Simulation summary

C11H11NO3S (P-1) | HSE06 | calculated bandgap: 4.49 eV
Cu2PO4 (P-1, No. 2) | HSE06 | calculated bandgap: 1.06 eV
Hf2TaBi (P4/mmm, No. 123) | r²SCAN | calculated bandgap: 0.00 eV
C4H4Cl6Ga2N2 (P2_1/c, No. 14) | r²SCAN+rVV10 | calculated bandgap: 3.02 eV
CdZr2TeO8 (Cmmm, No. 65) | HSE06 | calculated bandgap: 3.80 eV
HfNiGe (F-43m, No. 216) | HSE06 | calculated bandgap: 0.71 eV
C14H14N2O (P-1, No. 2) | r²SCAN+rVV10 | calculated bandgap: 2.21 eV
Fr2KEuBr6 (Fm-3m, No. 225) | HSE06 | calculated bandgap: 1.75 eV
MgCoNi (Imma, No. 74) | r²SCAN | calculated bandgap: 0.00 eV
Mg2ZnP2 (P3m1, No. 156) | HSE06 | calculated bandgap: 1.65 eV
Na2RhF6 (P4_2/mnm, No. 136) | HSE06 | calculated bandgap: 2.40 eV
TiIrZn2 (P21/m) | r²SCAN | calculated bandgap: 0.00 eV
Eu4Mg3H14 (P-62m, No. 189) | HSE06 | calculated bandgap: 2.20 eV
Ba3(CO3)Cl4 (Pnma, No. 62) | HSE06 | calculated bandgap: 6.51 eV
Mn2PtTe6 (P-31m) | r²SCAN+rVV10 | calculated bandgap: 0.00 eV
Tl2CaGeCl6 (R-3, No. 148) | HSE06 | calculated bandgap: 4.37 eV
KTlSiSe3 (C2/m, No. 12) | HSE06 | calculated bandgap: 2.41 eV
Gd4Cu2O (I4/mmm, No. 139) | r²SCAN | calculated bandgap: 0.00 eV
Rb2Mn3Se4 (Ibam, No. 72) | r²SCAN+rVV10 | calculated bandgap: 2.21 eV
MnNi5Rh2 (Pbam, No. 55) | r²SCAN | calculated bandgap: 0.00 eV
C10H13BrN2O4 (P21) | HSE06 | calculated bandgap: 3.12 eV
Na2Si2O5 (P2_1/c, No. 14) | HSE06 | calculated bandgap: 6.38 eV
Ti5VN6 (C2/m, No. 12) | HSE06 | calculated bandgap: 0.00 eV
Tl2Ba3PuO9 (P-3m1) | r²SCAN | calculated bandgap: 0.46 eV
Ni3Mn2Sb(PO4)6 (P1, No. 1) | r²SCAN+U | calculated bandgap: 0.00 eV
LaRhSi2 (Cmcm) | r²SCAN | calculated bandgap: 0.00 eV; vs measured: band gap = 0 eV (oC16 (CeNiSi2 type), a metal, no gap)
K3TiBr6 (P2_1/c, No. 14) | HSE06 | calculated bandgap: 2.72 eV
C10H19Cl2N5O2 (P-1) | r²SCAN+rVV10 | calculated bandgap: 4.73 eV
K2HfZr2S6 (C2/m, No. 12) | HSE06 | calculated bandgap: 0.00 eV
PbNb5Se8 (C2/m, No. 12) | HSE06 | calculated bandgap: 0.00 eV
CsMnTc2O8 (C2/m, No. 12) | HSE06 | calculated bandgap: 0.00 eV
Cs5LiFe2F12 (R-3m) | HSE06 | calculated bandgap: 5.35 eV